Computed values

With transition-state theory on optB88-vdW//r²SCAN+rVV10 (no better than guessing on published processes), we obtain for the initial uptake of tricarbonyl(1,3-cyclohexadiene)ruthenium after the inhibitor 3-hexyne (100 Pa; a full layer wherever it stays) on bare Ru(0001) versus amorphous SiO2 with 4.1 OH per nm² (precursor at 10 Pa) (remark: r2SCAN+rVV10 missed its lab check on sticking probabilities; first steps on ideal surfaces, not a film's selectivity; one patch of a glass that a learned potential made; the limits are for a further step that takes 1 s or no time; the slab has a lower form; this approach missed its lab check on selectivity; uptake on Ru(0001) is rough; uptake on SiO2 may be too low) a lower limit of log10 of the uptake rate on Ru(0001) over that on SiO2 (150 °C) of -19.5, a lower limit of log10 of the uptake rate on Ru(0001) over that on SiO2 (250 °C) of -16.3, a lower limit of log10 of the uptake rate on Ru(0001) over that on SiO2 (350 °C) of -15.1, a upper limit of log10 of the uptake rate on Ru(0001) over that on SiO2 (150 °C) of -11.0, a upper limit of log10 of the uptake rate on Ru(0001) over that on SiO2 (250 °C) of -7.8 and a upper limit of log10 of the uptake rate on Ru(0001) over that on SiO2 (350 °C) of -7.1.